Simulation summary

Ru1 Sc1 Si1 in Pnma; TASK (remark: not checked against measurements); Fermi surface area summed over both spins 22.4 Å⁻²; mean Fermi velocity 3.18 ×10⁵ m/s; density of states at the Fermi level 0.786 states/(eV atom)
Sc-substituted wurtzite AlN (8.33% cation-site substitution), (0001) thin film under +3% biaxial strain, one quasirandom Al₄₄Sc₄N₄₈ supercell; LDA (remark: the same calculation in r2SCAN+rVV10 missed its lab check); electromechanical coupling kt² 24.7 %
gaseous YF; PBE0-D3(BJ); dipole moment 1.88 D; HOMO energy -4.76 eV; calculated HOMO-LUMO gap 2.90 eV; zero-point energy 3.8 kJ/mol; standard entropy at 298 K 232 J/(mol K); harmonic wavenumber of the strongest infrared band 633 cm-1
antipolar o-ZrO₂ (Pbca) with 3.12% Be cation substitution compensated by 1.56% vacancies on the O sublattice, cell and ions relaxed to zero stress, single Zr₃₁BeO₆₃ SQS cell; PBEsol (remark: not checked against measurements); energy relative to the polar Pca21 phase -10.4 meV per formula unit